Computed values

We ran PET-MAD, on structures that it relaxed and DFT didn't on the (010) surface of CaIrO3 (Cmcm) (remark: on (010), next to Ca and O) and found that its Ea(H2(g) dissociative adsorption, MLIP//MLIP) is 0.19 eV, its MLIP activation barrier Ea for dissociation of adsorbed H2 at MLIP-optimized geometries is 0.31 eV, its MLIP transition-state energy for H2 dissociation on MLIP-relaxed structures is 0.19 eV and its H2 dissociation final-state energy EFS (adjacent fragments, ML potential energies and geometries) is -0.60 eV.